Calculated properties

Within HSE06 hybrid DFT, the Te_Si–Ge_Si complex in c-silicon is found to have a total magnetic moment in charge state +2 of 0 μB, a total magnetic moment in charge state +1 of 1 μB and a total magnetic moment in charge state 0 of 0 μB.